Calculated properties

Q: What does MACE-MPA-0 (machine-learned potential) give for B4NPAs2 [#115] (remark: doubtful: it relaxed to a cell whose proportions differ from the given one's by over 8%)?
A: The bulk modulus B0 is 174 GPa.

Task: estimate the HSE result for Li7TaO6 [#146] (+1% (10-10) biaxial strain, out-of-plane dimension fixed).
Answer: computed smallest direct gap 6.320 eV, directionally averaged hole effective mass (harmonic mean) 1.164 mₑ, E_strain 1.139 meV atom⁻¹ and avg. in-plane stress (+ = tension) 2.423 GPa

Task: estimate the HLE17 result for Sb3Cl14Br [I4/m] (on the lattice of P3Cl14Br).
Answer: computed smallest direct gap 0.777 eV

Task: estimate the optB88-vdW+SOC result for MnIr2Ge [Fm-3m].
Answer: computed energy gap 0.00 eV

Q: What does GGA-PBEsol give for Ti2CoGe2 [#12] (under 15 GPa)?
A: The atomic volume is 13.3 Å3/atom.

Task: estimate the r²SCAN+D3(BJ) result for C10H4Cl5NO2S [#2] (remark: doubtful).
Answer: effective mass of electrons 5.75 mₑ

Q: What does HSE give for Hg3Zn4S5Se2 [#160]?
A: The computed smallest direct gap is 0.705 eV.

Task: estimate the optB86b-vdW result for IrCoRhAl4 [#38] (biaxially strained by +2% in the (001) plane).
Answer: DOS near EF (about ±0.2 eV) 0.471 states/eV per atom

Q: What does HISS give for PbF2 (lead difluoride) [#129]?
A: The computed energy gap is 5.82 eV.
When PbF2 (cubic, Fm-3m) is measured, the band gap is 5.0 eV.

Task: estimate the r²SCAN result for Ba3Tb2O5Cl2 [#139] (biaxially strained by +1.2% in the (110) plane).
Answer: maximum local spin moment 5.832 Bohr magnetons

Q: What does r²SCAN give for RuAl2B2 [P4/mbm]?
A: The ΔHf is -0.35 eV/atom.

Q: What does r²SCAN give for a two-dimensional crystal of SnGeS3?
A: The ionization energy is 5.99 eV.

Q: What does SOGGA give for CaAuMg3 [#107]?
A: The computed energy gap is 0.00 eV.

Q: What does r²SCAN give for PbCaSn2O6 [#123]?
A: The ΔHf is -1.97 eV/atom.

Q: What does GGA-PBEsol give for Pu3Sn [#99] (biaxially strained by +1.5% in the (100) plane)?
A: The atomic volume is 23.8 Å3/atom.

Task: estimate the GGA-PBEsol result for GeTeF6 [R-3] (at 15 GPa).
Answer: crystallographic density Dx 5.266 g/cm³, mean NN distance 2.065 Å, shortest F–neighbor distance in the first coordination shell 2.055 Å, longest F bond length in the first coordination shell 2.134 Å and relative volume change -37.05 %

Q: What does r²SCAN+rVV10 give for Se (elemental selenium) [#67] (under 4.5 GPa) (remark: doubtful: the cell's symmetry or starting geometry may have kept it from a lower structure)?
A: The DOS near EF (about ±0.4 eV) is 0.529 states/eV per atom.

Q: What does r²SCAN+D3(BJ) give for C10H8Cl2AgI2N2 [#2] (biaxially strained by -3.6% in the (001) plane)?
A: The DOS near EF (about ±0.4 eV) is 0.110 states/eV per atom, the E_strain is 3.132 meV atom⁻¹ and the avg. in-plane stress (+ = tension) is -1.132 GPa.

Task: estimate the r²SCAN result for Y4PtGa3 [Imm2] (at 1.5 GPa).
Answer: a-axis lattice constant 3.941 Å, b lattice parameter 4.313 Å, c-axis lattice parameter 21.67 Å, crystallographic density Dx 6.852 g/cm³, mean NN distance 2.822 Å and shortest Pt–neighbor distance in the first coordination shell 2.766 Å

Task: estimate the PBEsol+DMFT result for Mn2SSe [I41/amd] (remark: not the ground state).
Answer: largest paramagnetic-state d-shell local moment at long times 4.527 Bohr magnetons and largest equal-time local magnetic moment of any d shell 4.567 Bohr magnetons

Q: What does rVV10 give for Ni2MoTe6 [C2/m] (remark: not the ground state; doubtful: the cells may differ in a second way, such as a distortion that only some of them made, so their differences needn't come from the stated change)?
A: The DOS near EF (about ±0.2 eV) is 0.673 states/eV per atom and the maximum local spin moment is 0.768 Bohr magnetons.

Q: What does r²SCAN give for YbFe2Ge2 [#139] (spin-polarized, FM)?
A: The maximum local spin moment is 2.752 Bohr magnetons.

Task: estimate the r²SCAN result for Fe7Pb [#139].
Answer: transverse sound velocity vt of the polycrystalline aggregate 2.153 km s⁻¹ and Debye temperature (elastic) 305.1 K

Q: What does LDA give for BiTe (bismuth monotelluride) [#225]?
A: The computed energy gap is 0.00 eV.